## initially bare TiN(100), then modified (N replaced by 3 Cl: 1.4 per nm²), recoil ejection of Cl from the surface, outermost Cl coordinated to 1 Ti of the surface, kicked straight out along the normal, lateral cell area 0.71 nm², 0 K
PBEsol on r2SCAN geometries results
remark: not checked against measurements
neutral Cl removal energy at frozen geometry: 4.29 eV

## α-quartz SiO2(0001) with 9.7 geminal silanols per nm², recoil ejection of H from the surface, outermost H coordinated to 1 O of the surface, kicked straight out along the normal, lateral cell area 1.44 nm², 0 K
RPBE on r2SCAN geometries results
remark: not checked against measurements
neutral H removal energy at frozen geometry: 5.44 eV

## adsorbate-free Al(100), recoil ejection of Al from the surface, kick along the outward normal to the Al atom, which has 8 Al-Al bonds to the surface and is outermost, 1.27 nm² cell at 0 K
DFT (r2SCAN) results
remark: this method missed its lab check on differences between elements' cohesive energies
neutral Al removal energy at frozen geometry: 4.20 eV

## clean Si(100)-p(2×2) buckled-dimer surface after addition of 3.4 H atoms per nm², recoil ejection of SiH from the surface, whole SiH group kicked along the outward surface normal, 3 Si–Si bonds to the surface, group's Si atom 1.39 Å below the topmost atom, 1.18 nm² cell, 0 K
PBEsol on r2SCAN geometries results
remark: the same calculation in r2SCAN missed its lab check on differences between elements' cohesive energies
neutral SiH removal energy at frozen geometry: 6.98 eV

## Si0.5Ge0.5(100)-(2×1), with one H on each dimer atom, then modified (H replaced by F: 0.8 per nm²), recoil ejection of F from the surface, F bonded to 1 surface Si atom and 0.06 Å lower than the highest atom, initial velocity along the outward normal, 1.22 nm² supercell, T = 0 K
RPBE on r2SCAN geometries results
remark: not checked against measurements
neutral F removal energy at frozen geometry: 5.59 eV

## adsorbate-free Cu(110), recoil ejection of Cu from the surface, kick along the outward normal to the Cu atom, which has 11 Cu-Cu bonds to the surface and lies 1.14 Å below the highest atom, 0.72 nm² cell at 0 K
r2SCAN+rVV10 on r2SCAN geometries results
remark: the same calculation in r2SCAN missed its lab check on differences between elements' cohesive energies
neutral Cu removal energy at frozen geometry: 5.25 eV

## β-Si3N4(0001) with 6.0 F and 6.0 NH per nm², recoil ejection of SiF from the surface, kick along the outward normal to the group SiF as a whole, which has 3 Si-N bonds to the surface and whose Si lies 1.28 Å below the highest atom, 1.50 nm² cell at 0 K
DFT (r2SCAN) results
remark: not checked against measurements
neutral SiF removal energy at frozen geometry: 13.22 eV

## clean TaC(100), recoil ejection of C from the surface, PKA: outermost C with 5 C–Ta bonds to the surface, direction: outward normal, cell: 0.79 nm², temperature: 0 K
RPBE on r2SCAN geometries results
remark: not checked against measurements
neutral C removal energy at frozen geometry: 8.32 eV

## WS2 monolayer, recoil ejection of S from the surface, PKA: outermost S with 3 S–W bonds to the surface, direction: outward normal, cell: 1.39 nm², temperature: 0 K
PBEsol on r2SCAN geometries results
remark: not checked against measurements
neutral S removal energy at frozen geometry: 6.84 eV

## adsorbate-free W(100), recoil ejection of W from the surface, kick along the outward normal to the W atom, which has 9 W-W bonds to the surface and is outermost, 0.80 nm² cell at 0 K
RPBE on r2SCAN geometries results
remark: the same calculation in r2SCAN missed its lab check on differences between elements' cohesive energies; the free atom's calculated spin isn't the real one's
neutral W removal energy at frozen geometry: 7.39 eV

## initially clean Ru(0001) with 5.3 Cl atoms added per nm², recoil ejection of Cl from the surface, PKA: outermost Cl with 3 Cl–Ru bonds to the surface, direction: outward normal, cell: 0.76 nm², temperature: 0 K
DFT (r2SCAN) results
remark: this method missed its lab check on differences between elements' cohesive energies
neutral Cl removal energy at frozen geometry: 3.91 eV

## fluorinated m-ZrO2(-111) (18.0 F/nm²), recoil ejection of O from the surface, O atom 1.89 Å below the topmost atom, with 3 O-Zr bonds to the surface, recoil along the outward surface normal, 1.33 nm² cell, 0 K
HSE06 on r2SCAN geometries results
remark: not checked against measurements
neutral O removal energy at frozen geometry: 9.22 eV

## rearranged form of bare monoclinic HfO2(001), recoil ejection of O from the surface, kick 25° from the outward normal at a random open azimuth to the O atom, which has 2 O-Hf bonds to the surface and is outermost, 1.06 nm² cell at 0 K
DFT (r2SCAN) results
remark: not checked against measurements
neutral O removal energy at frozen geometry: 9.71 eV

## bare α-Al2O3(1-102), recoil ejection of O from the surface, PKA: outermost O with 3 O–Al bonds to the surface, direction: outward normal, cell: 1.22 nm², temperature: 0 K
DFT (r2SCAN) results
remark: not checked against measurements
neutral O removal energy at frozen geometry: 9.54 eV

## clean AlN(10-10), recoil ejection of Al from the surface, Al atom 0.21 Å below the topmost atom, with 3 Al-N bonds to the surface, recoil along the outward surface normal, 0.93 nm² cell, 0 K
PBEsol on r2SCAN geometries results
remark: not checked against measurements
neutral Al removal energy at frozen geometry: 11.94 eV

## fluorinated MgO(111), with 13.1 bridging F per nm², recoil ejection of F from the surface, kick along the outward normal to the F atom, which has 3 F-Mg bonds to the surface and is outermost, 0.91 nm² cell at 0 K
DFT (r2SCAN) results
remark: not checked against measurements
neutral F removal energy at frozen geometry: 7.99 eV

## MoSe2 monolayer, recoil ejection of Se from the surface, PKA: outermost Se with 3 Se–Mo bonds to the surface, direction: outward normal, cell: 1.51 nm², temperature: 0 K
DFT (r2SCAN) results
remark: not checked against measurements
neutral Se removal energy at frozen geometry: 5.65 eV

## WSe2 monolayer, recoil ejection of Se from the surface, PKA: outermost Se with 3 Se–W bonds to the surface, direction: outward normal, cell: 1.51 nm², temperature: 0 K
PBEsol on r2SCAN geometries results
remark: not checked against measurements
neutral Se removal energy at frozen geometry: 6.37 eV

## bare rutile SnO2(110), recoil ejection of O from the surface, kick along the outward normal to the O atom, which has 2 O-Sn bonds to the surface and is outermost, 1.29 nm² cell at 0 K
r2SCAN+rVV10 on r2SCAN geometries results
remark: not checked against measurements; not converged with the k-mesh
neutral O removal energy at frozen geometry: 5.60 eV

## monolayer of MoS2, then modified (added O: 0.7 per nm²), recoil ejection of O from the surface, outermost O coordinated to 1 S of the surface, kicked straight out along the normal, lateral cell area 1.40 nm², 0 K
RPBE on r2SCAN geometries results
remark: not checked against measurements
neutral O removal energy at frozen geometry: 3.25 eV